Calculated properties

Task: estimate the GGA-PBEsol result for GeSiTiV [Pm] ((010) plane strained biaxially by -0.8%).
Answer: largest Ge–ligand distance in the first coordination shell 2.912 Å and strain component in the direction normal to (010) 0.922 %